Calculated properties

Compound & Symmetry & Functional & Remark & ΔE_mix vs. Pm Sn2GeSi3N8 and Pm Sn2GeC3N8 [meV/atom] \\
\hline
Sn2GeSi2CN8 & Pm & LAK & doubtful: it includes the strain energy of another functional's geometry & -9.614 \\